Calculated properties

compound, space group, functional, result
LaPdAuGe2, No. 129, r²SCAN, Bader partial charge averaged over La sites 1.62 e; Bader partial charge averaged over Pd sites -0.84 e; Bader partial charge averaged over Au sites -0.72 e; Bader partial charge averaged over Ge sites -0.03 e
NiRh2Pd, P4/mmm, r²SCAN, Bader partial charge averaged over Ni sites 0.23 e; Bader partial charge averaged over Rh sites -0.08 e; Bader partial charge averaged over Pd sites -0.07 e
LaYRhPd, F-43m, r²SCAN, Bader partial charge averaged over La sites 1.35 e; Bader partial charge averaged over Y sites 1.63 e; Bader partial charge averaged over Rh sites -1.62 e; Bader partial charge averaged over Pd sites -1.36 e
Sc5Ir2In4, No. 55, r²SCAN, Bader partial charge averaged over Sc sites 1.49 e; Bader partial charge averaged over Ir sites -2.00 e; Bader partial charge averaged over In sites -0.86 e
AuAlSn, C2/m, r²SCAN, Bader partial charge averaged over Au sites -2.09 e; Bader partial charge averaged over Al sites 1.72 e; Bader partial charge averaged over Sn sites 0.37 e
YPt7Ge2, No. 139, r²SCAN, Bader partial charge averaged over Y sites 1.82 e; Bader partial charge averaged over Pt sites -0.50 e; Bader partial charge averaged over Ge sites 0.85 e
Cu4CrS4, I-42m, r²SCAN, Bader partial charge averaged over Cu sites 0.56 e; Bader partial charge averaged over Cr sites 1.21 e; Bader partial charge averaged over S sites -0.87 e
CoMn2Te4, No. 12, r²SCAN, Bader partial charge averaged over Co sites 0.33 e; Bader partial charge averaged over Mn sites 0.92 e; Bader partial charge averaged over Te sites -0.54 e
Na3MoF7, No. 8, r2SCAN+U, Bader partial charge averaged over Na sites 0.91 e; Bader partial charge averaged over Mo sites 2.61 e; Bader partial charge averaged over F sites -0.76 e
Sn5Se7, C2/m, r2SCAN+rVV10, Bader partial charge averaged over Sn sites 1.09 e; Bader partial charge averaged over Se sites -0.78 e
antifluorite dicalcium silicide, -, r²SCAN, Bader partial charge averaged over Ca sites 1.34 e; Bader partial charge averaged over Si sites -2.68 e
MgMnF5, No. 2, r2SCAN+U, Bader partial charge averaged over Mg sites 1.81 e; Bader partial charge averaged over Mn sites 2.08 e; Bader partial charge averaged over F sites -0.78 e
Ti8Sn2Bi, C2/m, r²SCAN, Bader partial charge averaged over Ti sites 0.56 e; Bader partial charge averaged over Sn sites -1.52 e; Bader partial charge averaged over Bi sites -1.44 e
La3InAl2, No. 164, r²SCAN, Bader partial charge averaged over La sites 1.13 e; Bader partial charge averaged over In sites -1.13 e; Bader partial charge averaged over Al sites -1.13 e
Sr2TiMoO6, No. 14, r2SCAN+U, Bader partial charge averaged over Sr sites 1.63 e; Bader partial charge averaged over Ti sites 2.36 e; Bader partial charge averaged over Mo sites 2.35 e; Bader partial charge averaged over O sites -1.33 e
BaIn4Se7, Pmn21, r2SCAN+rVV10, Bader partial charge averaged over Ba sites 1.57 e; Bader partial charge averaged over In sites 1.12 e; Bader partial charge averaged over Se sites -0.86 e